Computed values

When Y$_3$RhSn$_2$ (Pnma) is calculated with DFT-r2SCAN, the average volume of yttrium atoms by Bader partitioning is 17.9 Å3, the average volume of rhodium atoms by Bader partitioning is 26.6 Å3 and the average volume of tin atoms by Bader partitioning is 38.2 Å3. When Ba$_2$YPoO$_6$ (R$\bar{3}$) is calculated with DFT-r2SCAN, the d$_{NN}$(Po–O) is 2.15 Å, the d$_{NN}$(Y–O) is 2.23 Å and the d$_{NN}$(Ba–O) is 2.75 Å. We ran DFT-r2SCAN on AlF3 (Pm-3m) and found that its average Al Bader charge is 2.66 e and its average F Bader charge is -0.89 e. When ZrRhCu (Imm2) is calculated with DFT-r2SCAN, the interband contribution to ε$_2$ at 0.5 eV is 22, the interband contribution to ε$_2$ at 0.75 eV is 45, the interband contribution to ε$_2$ at 1 eV is 24, the interband contribution to ε$_2$ at 1.25 eV is 13, the interband contribution to ε$_2$ at 1.5 eV is 12 and the interband contribution to ε$_2$ at 2 eV is 15.